Crystal; Symmetry; Functional; Result
ScRhIrZn; F-43m, No. 216; r2SCAN meta-GGA; "electrons per atom (filled shells, Sc 3d) 1.9; band centre from the Fermi level (filled shells, Sc 3d) -2.53 eV; electrons per atom (filled shells, Rh 4d) 8.5; band centre from the Fermi level (filled shells, Rh 4d) -2.17 eV; electrons per atom (filled shells, Ir 5d) 8.3; band centre from the Fermi level (filled shells, Ir 5d) -2.26 eV"
TiMnRuRh; F-43m, No. 216; r2SCAN meta-GGA; "electrons per atom (filled shells, Ti 3d) 2.7; band centre from the Fermi level (filled shells, Ti 3d) -2.54 eV; electrons per atom (filled shells, Mn 3d) 5.5; band centre from the Fermi level (filled shells, Mn 3d) -2.87 eV; electrons per atom (filled shells, Ru 4d) 7.5; band centre from the Fermi level (filled shells, Ru 4d) -2.46 eV"
Gd3Ni6Al2; Im-3m, No. 229; r2SCAN meta-GGA; "electrons per atom (filled shells, Al 3p) 2.3; band centre from the Fermi level (filled shells, Al 3p) -3.15 eV"
Rb2U2PuTe6; C2/m, No. 12; r²SCAN+rVV10; "electrons per atom (filled shells, Rb 4p) 6.0; band centre from the valence band top (filled shells, Rb 4p) -11.77 eV; electrons per atom (filled shells, U 6d) 2.2; electrons per atom (filled shells, U 5f) 3.0; band centre from the valence band top (filled shells, U 5f) -0.56 eV; electrons per atom (filled shells, Pu 6d) 2.1"